Computed values

NbS2Br2 (P-1, triclinic), atomically thin sheet, 2 layers / rev-vdW-DF2 / ionization energy 5.70 eV
Sn2CuAu (P-3m1, trigonal) / r2SCAN+D3(BJ)-ATM+SOC / DOS within ~0.4 eV of E_F 0.326 states/eV per atom
calcium disilicide, thin (11-20)-oriented layer, about 10 Å thick / PBEsol / DOS within ~0.2 eV of E_F 0.273 states/eV per atom
SnTiS2Se2 (P2/m, monoclinic), atomically thin sheet, 1 layer / optB86b-vdW / DOS within ~0.2 eV of E_F 0.221 states/eV per atom
Na3SbSeS3 (R3m, rhombohedral), Ti replacing Sb, 1 in 4 / r²SCAN / a-axis lattice constant 9.992 angstrom / unit-cell parameter c 6.552 angstrom / average distance from the impurity site to the 4 nearest atoms 2.299 angstrom / relative variation of the volume per atom -1.804 %
CoAgSrAs2 (100) (P4/nmm, tetragonal), 4.4 Å film / vdW-DF-C09 (remark: doubtful: it includes the strain energy of another functional's geometry) / specific surface energy 1.11 J m-2
Ti4S2Se3Te3 (P3m1, trigonal) / PBE+D3(BJ) / a-axis lattice constant 3.481 angstrom / unit-cell parameter c 25.51 angstrom
PbO, sheet / LDA / ionization energy 4.81 eV